Computed values

Q: What does HSE06 give for Rb2CaCuF6 [P4/mmm]?
A: The computed lowest direct bandgap is 4.16 eV.